Computed values

At the ωB97M-V/SMD//B3LYP-D4 level, cleavage of the Hf–O bond of Hf(OH)3–OSi(OH)3, a molecular model of hafnium silicate, by HF together with H3O⁺ in water (route starting with metal binding of the new group, in 1 M pre-associated etchant with 3 extra explicit solvent waters) (remark: this method missed its lab check; includes the metal's uptake of water; the metal may hold too few waters; forms with a further bridge, which can be much lower, were left out) shows a Gibbs free energy of association of the separated reactants into the reactant complex at 25 °C of -90.3 kJ mol⁻¹, a relative Gibbs energy of TS1 (Hf-F formation, 25 °C, separated reactants taken as zero) of -63.9 kJ mol⁻¹, a ΔG of the first intermediate (bond unbroken, new non-aqua ligand on the metal) vs. separated reactants at 25 °C of -136.7 kJ mol⁻¹, a relative Gibbs energy of TS2 (hydrogen transfer, 25 °C, separated reactants as zero) of -92.2 kJ mol⁻¹, a Gibbs free energy of the second intermediate (bond intact, new non-water ligand on the metal) relative to the separated reactants at 25 °C of -95.8 kJ mol⁻¹ and a ΔG(separated reactants → Hf-O cleavage TS3) at 25 °C of -74.0 kJ mol⁻¹.
At the PBE0-D3(BJ)/SMD//B3LYP-D4 level, the aqueous cleavage of the Si-O bond of Si(OH)3-OH by NH2OH (by its O) (3 further explicit waters, etchant at 1 mol/L, associative path) (remark: this method missed its lab check) shows a Gibbs free energy of association of the separated reactants into the reactant complex at 25 °C of 13.7 kJ mol⁻¹, a relative Gibbs energy of TS1 (Si-O formation, 25 °C, separated reactants taken as zero) of 50.2 kJ mol⁻¹, a ΔG(INT1, adduct) at 25 °C relative to separated reactants of 40.1 kJ mol⁻¹, a relative Gibbs energy of TS2 (hydrogen transfer, 25 °C, separated reactants as zero) of 70.5 kJ mol⁻¹, a Gibbs free energy of the second intermediate (adduct) relative to the separated reactants at 25 °C of 69.8 kJ mol⁻¹ and a ΔG of the product complex vs. separated reactants (25 °C) of 24.6 kJ mol⁻¹.
According to r²SCAN-D4/SMD//B3LYP-D4, the aqueous-phase hydrolysis of the Si-N linkage by water in the Si(CH3)(OH)2-NHSiH3 cluster representing SiCN (neat H₂O, associative path, 3 added explicit H₂O) (remark: this method missed its lab check) has a Gibbs free energy of association of the separated reactants into the reactant complex at 25 °C of 11.4 kJ mol⁻¹, a relative Gibbs energy of the intermediate adduct (25 °C, separated reactants taken as zero) of 83.7 kJ mol⁻¹ and a ΔG of the product complex vs. separated reactants (25 °C) of -25.3 kJ mol⁻¹.
At the ωB97M-V/SMD//B3LYP-D4 level, Si-C cleavage by OH⁻(aq) in Si(OH)F2-CH2SiH3 (cluster model for SiC or SiCO) (extra explicit waters: 3, etchant: 1 M, mechanism: associative) (remark: this method missed its lab check) shows a Gibbs free energy of association of the separated reactants into the reactant complex at 25 °C of -29.6 kJ mol⁻¹, a free energy of activation from the separated reactants to the first transition state at 25 °C (Si–O bond formation with 2 hydrogen transfers) of 29.7 kJ mol⁻¹, a relative Gibbs energy of the intermediate adduct (25 °C, separated reactants taken as zero) of -38.2 kJ mol⁻¹, a free energy of the second transition state (Si–C bond breaking and hydrogen transfer) relative to the isolated reactants at 25 °C of 89.4 kJ mol⁻¹ and a ΔG of the product complex vs. separated reactants (25 °C) of -112.9 kJ mol⁻¹.
According to LC-ωPBE-D3(BJ)/SMD//B3LYP-D4, the aqueous cleavage of the B-O bond of [B(OH)F2-OSiH3]⁻ (a cluster model of borosilicate glass) by acid hydrolysis with H3O⁺ (microsolvated by 3 additional H2O, c(etchant) = 1 mol/L, dissociative path) (remark: this method missed its lab check) has a Gibbs free energy of association of the separated reactants into the reactant complex at 25 °C of 8.0 kJ mol⁻¹, a Gibbs energy of the first transition state relative to the separated reactants (B-O breaks, 25 °C) of 64.5 kJ/mol, a free energy of the bond-cleaved intermediate (no replacement group bound) with respect to the isolated reactants at 25 °C of 58.9 kJ mol⁻¹ and a ΔG of the product complex vs. separated reactants (25 °C) of 18.0 kJ mol⁻¹.
At the LC-ωPBE-D3(BJ)/SMD//B3LYP-D4 level, the aqueous oxidation of the Si-Si bond of SiH-Si at a corner of a ten-atom cage cut from silicon and capped with H, as on a (111) face (a cluster model of silicon) by H2O2 (oxidation in a single elementary step, 1 molar etchant, 3 more waters included explicitly) (remark: this method missed its lab check) shows a Gibbs free energy of association of the separated reactants into the reactant complex at 25 °C of 29.1 kJ mol⁻¹, a Gibbs energy of the transition state relative to the separated reactants (2 Si-O bonds form, Si-Si breaks and O-O breaks, 25 °C) of 139.3 kJ/mol and a ΔG of the product complex vs. separated reactants (25 °C) of -428.6 kJ mol⁻¹.
At the ωB97M-V/C-PCM//B3LYP-D4 level, the aqueous cleavage of the Ge-H bond of GeH2(SiH3)-H (a cluster model of SiGe) by water (3 further explicit waters, in pure water, direct path with no adduct) (remark: this method missed its lab check) shows a Gibbs free energy of association of the separated reactants into the reactant complex at 25 °C of 31.9 kJ mol⁻¹, a transition-state Gibbs energy with respect to the separated reactants at 25 °C (Ge-O bond forming, Ge-H bond breaking, 4 hydrogen transfers) of 200.5 kJ mol⁻¹ and a ΔG of the product complex vs. separated reactants (25 °C) of 28.3 kJ mol⁻¹.
At the ωB97M-V/SMD//B3LYP-D4 level, the aqueous cleavage of the Si-O bond of Si(OSiH3)2(CH3)-OSiH3 (a cluster model of a low-k organosilicate) by water (helped by NH4⁺) (extra explicit waters: 3, etchant: 1 M, mechanism: associative) (remark: this method missed its lab check) shows a Gibbs free energy of association of the separated reactants into the reactant complex at 25 °C of 34.6 kJ mol⁻¹, a free energy of activation from the separated reactants to the first transition state at 25 °C (Si–O bond formation with 2 hydrogen transfers) of 119.9 kJ mol⁻¹, a relative Gibbs energy of the intermediate adduct (25 °C, separated reactants taken as zero) of 105.6 kJ mol⁻¹ and a ΔG of the product complex vs. separated reactants (25 °C) of 40.7 kJ mol⁻¹.
At the ωB97M-V/C-PCM//B3LYP-D4 level, aqueous-phase Si–H bond breaking induced by F⁻ in the SiH(SiH3)2–H cluster representing Si (1 further explicit water, etchant at 1 mol/L, associative path) (remark: this method missed its lab check; with so few waters the separated reactants lie too high, so the etchant seems too reactive) shows a Gibbs free energy of association of the separated reactants into the reactant complex at 25 °C of 18.9 kJ mol⁻¹, a relative Gibbs energy of TS1 (Si-F formation, 25 °C, separated reactants taken as zero) of 25.2 kJ mol⁻¹, a relative Gibbs energy of the intermediate adduct (25 °C, separated reactants taken as zero) of 8.7 kJ mol⁻¹, a Gibbs free energy of TS2 (Si–H bond cleavage with H transfer) relative to the separated reactants at 25 °C of 88.8 kJ mol⁻¹ and a ΔG of the product complex vs. separated reactants (25 °C) of -41.2 kJ mol⁻¹.
At the ωB97M-V/SMD//B3LYP-D4 level, the Si–O bond-breaking step in the wet etching of SiO2 (modeled by the SiF3-OSi(OH)3 cluster) by aqueous HF with HCl (3 additional explicit water molecules, 1 M preassociated etchant, associative pathway) (remark: this method missed its lab check) shows a Gibbs free energy of association of the separated reactants into the reactant complex at 25 °C of 11.7 kJ mol⁻¹, an activation free energy ΔG‡ from the isolated reactants to TS1 at 25 °C (H transfer with formation of the Si-F bond) of 26.2 kJ mol⁻¹, a ΔG(INT1, adduct) at 25 °C relative to separated reactants of 5.9 kJ mol⁻¹, a ΔG‡ of TS2 (Si–O bond making with H transfer, 25 °C) measured from the separated reactants of 27.9 kJ mol⁻¹, a Gibbs free energy of the second intermediate (adduct) relative to the separated reactants at 25 °C of 22.0 kJ mol⁻¹ and a Gibbs energy ΔG at 25 °C of the third intermediate (an adduct) referenced to infinitely separated reactants of 12.2 kJ mol⁻¹.
According to LC-ωPBE-D3(BJ)/SMD//B3LYP-D4, the aqueous cleavage of the Ga-O bond of Ga(OH)2(H2O)-OIn(OH)2(H2O) (a cluster model of an oxide of In, Ga, Zn or Sn, such as IGZO or ITO) by HF2⁻ (with 3 extra explicit water molecules and 1 M etchant, route where the new group first attaches to the metal) (remark: this method missed its lab check; includes the metal's uptake of water; the metal may hold too few waters; forms with a further bridge, which can be much lower, were left out) has a Gibbs free energy of association of the separated reactants into the reactant complex at 25 °C of -41.9 kJ mol⁻¹, a relative Gibbs energy of TS1 (Ga-F formation, 25 °C, separated reactants taken as zero) of -27.4 kJ mol⁻¹, a ΔG of the first intermediate (bond unbroken, new non-aqua ligand on the metal) vs. separated reactants at 25 °C of -33.9 kJ mol⁻¹, a Gibbs energy of the Ga–F bond-forming transition state (TS2) at 25 °C measured from the reactants at infinite separation of -27.8 kJ mol⁻¹, a Gibbs free energy of the second intermediate (bond intact, new non-water ligand on the metal) relative to the separated reactants at 25 °C of -41.2 kJ mol⁻¹ and a ΔG of the product complex vs. separated reactants (25 °C) of -29.8 kJ mol⁻¹.
According to ωB97M-V/SMD//B3LYP-D4, Si nitride Si-N bond cleavage by HF2⁻ (Si(NH2)3-NHSi(OH)3 cluster, aqueous phase) (extra explicit waters: 3, etchant: 1 M, mechanism: associative) (remark: this method missed its lab check) has a Gibbs free energy of association of the separated reactants into the reactant complex at 25 °C of -2.6 kJ mol⁻¹, a relative Gibbs energy of TS1 (Si-F formation, 25 °C, separated reactants taken as zero) of 19.9 kJ mol⁻¹, a ΔG(INT1, adduct) at 25 °C relative to separated reactants of -26.2 kJ mol⁻¹, a free energy of the second transition state (2 hydrogen transfers) with respect to the isolated reactants at 25 °C of 21.8 kJ mol⁻¹, a Gibbs free energy of the second intermediate (adduct) relative to the separated reactants at 25 °C of -17.4 kJ mol⁻¹ and a Gibbs energy ΔG of transition state 3 (hydrogen transfer step) with respect to infinitely separated reactants at 25 °C of -1.7 kJ mol⁻¹.